crystal & theory & remark & rate per path of hopping along the step's foot (25 °C) [s⁻¹] & rate per path of hopping along the step's foot (100 °C) [s⁻¹] & rate per path of hopping along the step's foot (250 °C) [s⁻¹] & rate per path of hopping along the step's foot (400 °C) [s⁻¹] \\
\hline
single adatom of In at a step of type A (square microfacet) on Au(111) & transition-state theory on PBEsol with r²SCAN+rVV10's prefactor & the same calculation in r2SCAN+rVV10 missed its lab check on barriers & 1.8e+07 & 2e+08 & 3.1e+09 & 1.4e+10 \\
a single Ru adatom at a close-packed step of V(110) & transition-state theory on RPBE with PBEsol's prefactor & the same calculation in r2SCAN+rVV10 missed its lab check on barriers & 2e+06 & 3.4e+07 & 8.5e+08 & 5.1e+09 \\
a single Ti adatom at a close-packed step of Ta(110) & transition-state theory on PBEsol & the same calculation in r2SCAN+rVV10 missed its lab check on barriers; functionals disagree on its spin & 5.3e+06 & 7.7e+07 & 1.6e+09 & 8.6e+09 \\
stepped Nb(110) surface with a single Ir adatom at a close-packed step & transition-state theory on r²SCAN+rVV10 with PBEsol's prefactor & this method missed its lab check on barriers; the adatom is metastable, as it's lower once it enters or rearranges the surface; the slab's magnetism may be an artefact & 790 & 58000 & 7.9e+06 & 1.2e+08 \\
a single Al adatom at a B step (with a triangular microfacet) of Rh(111) & transition-state theory on RPBE with PBEsol's prefactor & the same calculation in r2SCAN+rVV10 missed its lab check on barriers & 6.5e+07 & 5.7e+08 & 6.7e+09 & 2.6e+10 \\
stepped Al(100) surface with a single Mg adatom at a close-packed step & transition-state theory on PBEsol with r²SCAN+rVV10's prefactor & the same calculation in r2SCAN+rVV10 missed its lab check on barriers & 2.5e+09 & 1.1e+10 & 6.3e+10 & 1.6e+11 \\
a single Zn adatom at a close-packed step of Ir(100) & transition-state theory on r²SCAN+rVV10 & this method missed its lab check on barriers & 500 & 51000 & 9.8e+06 & 1.8e+08 \\
stepped Pt(100) surface with a single Rh adatom at a close-packed step & transition-state theory on RPBE with r²SCAN+rVV10's prefactor & the same calculation in r2SCAN+rVV10 missed its lab check on barriers; functionals disagree on its spin & 7.8 & 1800 & 870000 & 2.7e+07 \\
single adatom of Ag at a step of type A (square microfacet) on Re(0001) & transition-state theory on r²SCAN+rVV10 & this method missed its lab check on barriers & 3.4e+06 & 5.4e+07 & 1.3e+09 & 7.3e+09 \\
single adatom of Bi at a step of type A (square microfacet) on Ag(111) & transition-state theory on r²SCAN+rVV10 & this method missed its lab check on barriers & 4.8e+06 & 6.2e+07 & 1.2e+09 & 5.8e+09 \\
isolated Mn adatom at the B-type step (triangular microfacet) on Os(0001) & transition-state theory on r²SCAN+rVV10 & this method missed its lab check on barriers & 4.6e+07 & 3.7e+08 & 3.9e+09 & 1.4e+10 \\
single adatom of Mg at a step of type A (square microfacet) on Hf(0001) & transition-state theory on RPBE with PBEsol's prefactor & the same calculation in r2SCAN+rVV10 missed its lab check on barriers; the slab's magnetism may be an artefact & 2.2e+08 & 1.5e+09 & 1.4e+10 & 5e+10 \\
a single Co adatom at a B step (with a triangular microfacet) of Zr(0001) & transition-state theory on RPBE with PBEsol's prefactor & the same calculation in r2SCAN+rVV10 missed its lab check on barriers; the program warned about an electronic state; functionals disagree on its spin; the slab's magnetism may be an artefact; only a scale, as the barrier is under 3 kT & 3.1e+11 & 4.7e+11 & 7.6e+11 & 1e+12 \\
single Ni adatom at a close-packed step of fcc Co(100) & transition-state theory on RPBE & the same calculation in r2SCAN+rVV10 missed its lab check on barriers & 3.2e+07 & 3.4e+08 & 4.9e+09 & 2.2e+10 \\
a single In adatom at a close-packed step of W(110) & transition-state theory on PBEsol with r²SCAN+rVV10's prefactor & the same calculation in r2SCAN+rVV10 missed its lab check on barriers & 4e+07 & 3.5e+08 & 4.1e+09 & 1.6e+10 \\